DFT results

LDA predicts that (Mg, Mo)-codoped w-GaN with Mg on 12.5% and Mo on 4.17% of cation sites (zero pressure, one Ga40Mg6Mo2N48 SQS, single-domain state) (remark: the same calculation in r2SCAN+rVV10 missed its lab check) has a piezoelectric modulus d33 of 4.5 pm/V, a piezoelectric modulus d31 of -2.0 pm/V, a piezoelectric modulus d15 of -3.4 pm/V and a clamped-film piezoelectric coefficient d33,f along c of 3.22 pm/V.
r2SCAN-D4//ωB97X-D3(BJ) gives the gas-phase ion-pair formation e⁻ + AlMe3(NHMe2) → AlMe3⁻ + HNMe2⁺ + e⁻ (remark: not checked against measurements) a thermodynamic energy threshold E_thr at 0 K of 9.07 eV.
CCSD(T)//ωB97X-D3(BJ) predicts that the dissociative (e,2e) reaction of gas-phase CH2ClI leading to neutral CHClI and the H⁺ ion has a thermodynamic energy threshold E_thr at 0 K of 17.68 eV.
r2SCAN ΔSCF predicts that a fluorine–tin defect pair (F_O–Sn_Hf) in m-HfO2 (charge -1, on the O site with 3 Hf at 2.04 to 2.14 Å, atom: Sn with 6 O at 2.12 to 2.66 Å and 1 F at 2.38 Å, part of the defect) (remark: such values missed their lab check, which had only other elements) has a ΔEB(Sn 3d) relative to Sn_Hf (q = 0) of -1.93 eV, an initial-state Sn 3d binding-energy shift with respect to the Sn_Hf defect with charge 0 of -1.81 eV and a final-state relaxation contribution to the Sn 3d BE shift (reference: Sn on the Hf sublattice at charge 0) of -0.12 eV.
LAK ΔSCF on r2SCAN geometries predicts that an O atom (neighbours Ga at 1.81 Å (which has 4 O), Zn at 1.94 Å (5 O), Zn at 1.99 Å (3 O); 2.85 Å from the defect) at an O vacancy (charge 0; the missing O was bonded to 1 In, 1 Ga and 1 Zn; nearest metals In at 1.7 Å, Zn at 2.0 Å, Ga at 2.1 Å, Zn at 2.8 Å and Ga at 3.1 Å) in a-InGaZnO4 (cooling rate 3 K/ps) (remark: not checked against measurements; a learned potential made the glass; it may ionize in a larger cell) has an O 1s core-level binding energy shift relative to the O average in the defect-free film of -0.58 eV.
r2SCAN+rVV10 gives cubic zinc-blende Al0.83Sc0.17N with 2.08% of the cations substituted by La (zero stress, one Al39Sc8LaN48 special quasirandom structure (SQS)) an effective coordination number (ECN) of Al of 4.0, a mean bond length around Al of 1.905 Å, an effective coordination number (ECN) of Sc of 4.0, a mean bond length around Sc of 2.064 Å, an effective coordination number (ECN) of La of 4.0 and a mean bond length around La of 2.292 Å.
optB88-vdW//rev-vdW-DF2 gives BH3* dissociation to BH2* + H* on F/Ru(0001) with 11.8 F atoms/nm² (lateral cell area: 1.02 nm²) (remark: the same calculation in rev-vdW-DF2 missed its lab check on clean surfaces' barriers; the barrier may be too high, as the path starts above the reactants' lowest state) a transition-state energy relative to the adsorbed reactant of 1.11 eV, an Ea,rev (from separately adsorbed products) of 0.61 eV and a transition-state destabilization relative to the clean surface, both energies referenced to the gas (positive = less stable) of 2.39 eV.
ωB97X-D3(BJ) predicts that gaseous Et2O (name: diethyl ether) has a Hirshfeld charge on each CH3 group of 0.02 e, a Hirshfeld charge on each CH2 group of 0.07 e and a charge on the O atom from Hirshfeld population analysis (HPA) of -0.18 e.
r2SCAN gives Be on Al's site in α-Al2O3 (R-3c) an unpaired-spin count for q = +3 of 0.0, an unpaired-spin count for q = 0 of 1 and an unpaired-spin count for q = -1 of 0.0.
ωB97M-V/C-PCM//B3LYP-D4 predicts that the aqueous cleavage of the Si-O bond of Si(CH2SiH3)(OH)2-OSiH3 (a cluster model of a low-k film or a silane's monolayer) by H3PO4 (3 further explicit waters, etchant at 1 mol/L, associative path) (remark: this method missed its lab check) has a Gibbs free energy of the product complex relative to the separated reactants at 25 °C of 19.2 kJ mol⁻¹.
ωB97M-V//ωB97X-D3(BJ) predicts that the gas-phase dissociation TaMeCl3⁺ → TaMeCl2 + Cl⁺ (remark: not checked against measurements; a ground state's spin is unsure) has a 0 K dissociation energy of 10.74 eV.
rev-vdW-DF2//r2SCAN+rVV10 gives initially bare AlN(10-10), after adsorbing 6.5 Cl per nm² (0.93 nm² cell) (remark: a rebuilt layer, which a real surface needn't reach) a modification-induced vacuum level shift, measured against the potential deep inside the slab of 1.52 eV.
RPBE on r2SCAN geometries predicts that a primary knock-on silicon atom in Si3N4 (β-Si3N4 structure, bonded to 4 N, 182-atom cell at 0 K, kicked along [0.18 -0.36 0.18 -1], 49° from pointing at a bonded neighbour, on a line that passes 0.8 Å from the Si atom 4.1 Å ahead, one trajectory after a recoil of 67.5 eV) (remark: not checked against measurements) has an E_stored (relaxed defect configuration) of 9.07 eV.
PBEsol on r2SCAN geometries predicts that Ta-site Ir in amorphous Ta2N (averaged over sites) (remark: not checked against measurements; a learned potential made the glass; other atoms move most in some hops; some hops don't start from their lowest state; some hops differ from the host atom's; only 2 sites gave a value; sites were chosen for an easy hop of the host's atom) has a relative activation energy for vacancy hopping vs Ta (barrier difference less binding) of -0.81 eV.
scalar-relativistic LDA gives an isolated pair of neutral Ca and Sr atoms (lowest electronic state found, head-on collision, by centre-of-mass energy) (remark: not checked against measurements) a r_min at 1 eV of 2.843 Å, a r_min at 3 eV of 2.187 Å, a r_min at 10 eV of 1.752 Å, a r_min at 30 eV of 1.422 Å, a r_min at 100 eV of 1.084 Å and a r_min at 300 eV of 0.814 Å.
scalar-relativistic r2SCAN gives a free pair of neutral magnesium and potassium atoms (lowest electronic state found, unrestricted calculation) a spin-squared expectation value ⟨S²⟩ at 2.6 Å of 0.77, a spin-squared expectation value ⟨S²⟩ at 2.8 Å of 0.77, a spin-squared expectation value ⟨S²⟩ at 3 Å of 0.77, a spin-squared expectation value ⟨S²⟩ at 3.25 Å of 0.77 and a spin-squared expectation value ⟨S²⟩ at 3.5 Å of 0.77.
r2SCAN+rVV10 gives a single Pt adatom on free-standing pristine monolayer 1H-MoS2 under 4% biaxial tensile strain (at the transition state for crossing the sheet) a distance from the sheet's mid-plane of 1.32 Å, a Bader effective charge of Pt, positive for electron loss of -0.13 e, a Hirshfeld spin moment of Pt of 0.08 μB, a M_tot of 2 μB, a minimum Pt–S separation of 2.25 Å and a minimum Pt–Mo separation of 2.50 Å.
r2SCAN gives B2 NiAl (Pm-3m) (remark: not checked against measurements) a Ni s contribution to the projected density of states at the Fermi level of 3 %, a Ni p contribution to the projected density of states at the Fermi level of 4 %, a Ni d contribution to the projected density of states at the Fermi level of 58 %, an Al s contribution to the projected density of states at the Fermi level of 5 % and an Al p contribution to the projected density of states at the Fermi level of 30 %.
a collision-limit estimate on PBE0-D3(BJ) with Lindemann falloff predicts that the gas-phase reaction iPr-dad → CH3CH(CH3)NCHCHN + CH3CHCH3 (iPr-dad: 1,4-diisopropyl-1,4-diazabutadiene) (remark: not checked against measurements) has a log10 of the upper-bound rate coefficient in s⁻¹ (300 °C, 100 Pa N2 buffer gas) of -6.8.
r2SCAN+rVV10 gives a neutral C atom on N's site in GaN(0001)-2×2, N adatom structure, H-covered (lateral cell area of 1.05 nm²) (remark: this method missed its lab check; includes a rearrangement of the surface; the polar slab has an unscreened field) a segregation energy from the sixth atomic layer to an adatom's place (negative if favourable) of -0.87 eV.
PBEsol ΔSCF on r2SCAN geometries predicts that a Hf atom (bonded to 5 O at 2.02 to 2.11 Å and 1 Ru at 2.82 Å; 2.7 Å into the amorphous HfO2 from the electrode's outer plane) in a stack of amorphous HfO2 sandwiched between two Ru(0001) electrodes (remark: atoms' shifts narrowly missed their lab check; one small model of the interface; the stack has a lower, rebuilt form; the shift's zero is unsure by a few tenths of an eV; the frozen core made Hf's shifts 21% too large in test molecules) has a Hf 4f binding energy shift relative to the average in amorphous HfO2 at 3 to 5.5 Å from the metal of -0.52 eV, an initial-state contribution to the Hf 4f core-level shift relative to the mean line in the amorphous HfO2 at 3 to 5.5 Å from the metal of -0.25 eV and a Hf 4f final-state shift vs. the mean BE in a-HfO2 at 3–5.5 Å from the metal of -0.27 eV.
rev-vdW-DF2 gives a layer of atomic fluorine adsorbed on silicon-terminated C49-TiSi2(021) (cell axes ordered a < c < b) (lateral cell area: 1.36 nm²) a surface work function at 0.7 adsorbates/nm² of 4.93 eV, an average QTAIM (Bader) charge per adsorbate at 0.7 nm⁻² of -0.86 e, a surface work function at 2.2 adsorbates/nm² of 4.87 eV, an average QTAIM (Bader) charge per adsorbate at 2.2 nm⁻² of -0.86 e, a surface work function at 3.7 adsorbates/nm² of 5.11 eV and an average QTAIM (Bader) charge per adsorbate at 3.7 nm⁻² of -0.86 e.
HSE06 on r2SCAN geometries gives a Zn atom (bonded to 4 O; 2.47 Å from the defect) at interstitial H (charge +1; as a hydroxyl; nearest metals Zn at 2.5 Å, Zn at 2.5 Å, Zn at 2.5 Å, Ga at 3.2 Å and Ga at 3.2 Å) in amorphous In-Ga-Zn-O (In:Ga:Zn = 1:2:1) (remark: such values missed their lab check; a learned potential made the glass) a ⁶⁷Zn C_Q of 24.8 MHz.
r2SCAN on HSE06 geometries gives an arsenic–carbon defect pair (As_Si–C_i) in Si (charge 0, spin 1/2, about Cs symmetry, nucleus: Si with 3 Si at 2.31 to 2.37 Å and 1 As at 2.34 Å, 3.36 Å from the atom with the most spin, mean of 2 alike) (remark: sensitive to the k-mesh) a local spin population from Voronoi analysis of 0.040 electrons.